Simulation summary

We ran ωB97M-V//r²SCAN+rVV10 on HfCl4 adsorbed on a full inhibitor layer of methanethiol (bound by MeSH + OH* → CH3S* + H2O; 3.3 per nm²) on non-crystalline HfO2 with 6.7 surface OH groups per square nanometer (1.19 nm² cell) (remark: not checked against measurements; includes a rearrangement of the surface; one patch of a glass that a learned potential made) and found that its adsorption energy for molecular (undissociated) adsorption, negative if favorable is -1.76 eV. When MoCl5 adsorbed on a full inhibitor layer of benzoic acid (bound by PhCOOH → C7H5O2* + ½ H2; 5.6 per nm²), less one molecule per cell, on clean TiN(100) (1.78 nm² cell, gas at 10 Pa) is calculated with transition-state theory on r²SCAN+rVV10 (remark: not checked against measurements; each molecule is taken to wait as the bound ion; the adsorbed precursor is ionized, so this holds only at about one per cell; with estimated vibrations), the log10(equilibrium coverage) of the molecularly adsorbed species at 400 °C, as a fraction of sites and with reactions neglected is 0.0. We ran transition-state theory on ωB97M-V//r²SCAN+rVV10 on the reaction [C8H17O3P]H* + Hf(NMe2)4 → [C8H17O3P]Hf(NMe2)3* + HNMe2 (Hf(NMe2)4 = tetrakis(dimethylamido)hafnium) at a full inhibitor layer of octylphosphonic acid (bound by OctPO3H2 + OH* → PC8H18O3* + H2O; 4.1 per nm²) on non-crystalline SiO2 with 4.1 surface OH groups per square nanometer (1.45 nm² cell, gas at 10 Pa) (remark: not checked against measurements; a product has no bond to the surface, and might desorb; one patch of a glass that a learned potential made; the slab has a lower form; with estimated vibrations) and found that its log10 kr (reverse reaction, kr in s⁻¹) at 250 °C is 10.8. We ran transition-state theory on r²SCAN+rVV10 on the reaction C8H20NSi* → CH2* + C7H18NSi* at a full inhibitor layer of (tert-butyl)(dimethylamino)dimethylsilane (bound by SiMe2(tBu)(NMe2) → SiC8H20N* + ½ H2; 1.9 per nm²) on bare Ru(0001) (1.57 nm² cell) (remark: this method missed its lab check on layers' densities and losses; other bonds change too; with estimated vibrations) and found that its forward Arrhenius activation energy at 250 °C is 0.50 eV, its log₁₀(Af/s⁻¹) at 250 °C is 13.0, its log10 of the forward rate coefficient in s⁻¹ at 250 °C is 8.2 and its log₁₀ of the forward reaction rate per surface site (s⁻¹) at 250 °C, back reaction ignored is 8.2.